Computed values

DFT (r2SCAN) predicts that a self-trapped electron in MgZn7O8 in P3m1 (remark: no self-trapped carrier was found) has a self-trapping energy of 0.00 eV.

DFT (r2SCAN) predicts that the (110) surface of AlN in P42/mnm (ending in half a plane of Al2N2 over AlN) has an offset of occupied surface levels above the VB edge of 0.56 eV, an E_CBM − E_SS (lowest unoccupied surface state) of 0.80 eV and an isotropic surface stress f (tensile positive) of -1.1 N/m.

DFT (r2SCAN) gives the (100) surface of orthorhombic Pd5Ga3 in Pbam, No. 55 (Pd-terminated, with Ga beneath) a displacement of surface palladium atoms away from the middle of the slab of -0.23 Å.

r2SCAN+rVV10 with HSE06 band edges gives an oxygen atom occupying a tellurium lattice site (OTe) in rocksalt PbTe in Fm-3m, No. 225 a transition level ε(2−/0) measured from the VBM of 1.10 eV and a transition level ε(2−/0) measured down from the CBM of 0.05 eV.

hybrid DFT (HSE06) predicts that the (110) surface of wurtzite-derived Zn2PN3 (terminated by a half-occupied layer of Zn, with N beneath, from the bulk band edges) has an ionization potential of 6.42 eV.

r2SCAN with HSE06 band edges predicts that the oxygen self-interstitial (O_i) in monoclinic AgZnPO4 in P21, No. 4 (chemical potential limit: equilibrium with host decomposition phases) (remark: further charges may be stable) has a formation energy E_f of the defect with charge -1 for a Fermi level at the top of the valence band of 4.43 eV and a formation energy E_f of the defect with charge -2 for a Fermi level at the top of the valence band of 7.44 eV.

DFT (r2SCAN) predicts that the (103) surface of Ruddlesden–Popper Sr4V3O10 (Sr-terminated, with O and VO beneath and, on the other side, O-terminated, with SrO beneath) has an average surface energy of the two slab faces of 1.40 J m⁻² and a mean direction-averaged surface stress (tensile positive) of 0.0 N/m.

DFT (r2SCAN) gives the (100) surface of tetragonal La2RuRh3P4 in P-4m2, No. 115 (LaRuRhP2-terminated, with LaRh2P2 beneath and, on the other side, LaRh2P2-terminated, with LaRuRhP2 beneath) an average surface energy of the two slab faces of 1.19 J m⁻² and a mean direction-averaged surface stress (tensile positive) of 2.1 N/m.

DFT (r2SCAN) gives a neutral oxygen vacancy defect (VO) in monoclinic CuTa2(P2O7)3 in P21/c, No. 14 (Wyckoff position 4e at (0.15, 0.49, 0.4), O-rich limit) a defect formation enthalpy ΔH_f of 3.59 eV.

RPA+ on r2SCAN's orbitals gives interstitial zinc diffusion in orthorhombic Si2N2O (q = 0) (remark: this method missed its lab check) a migration barrier along [0 0 1] of 0.48 eV.

DD-RSH-CAM predicts that interstitial H in Sr3W2O9 in C2/c has a transition level ε(0/1+) measured from the VBM of 4.43 eV, a transition level ε(0/1+) measured down from the CBM of 1.02 eV, a transition level ε(1−/0) measured from the VBM of 4.99 eV and a transition level ε(1−/0) measured down from the CBM of 0.46 eV.

DFT (r2SCAN) gives the (110) surface of TaW in Cmmm (ending in half a plane of W over Ta) an isotropic surface stress f (tensile positive) of 3.5 N/m.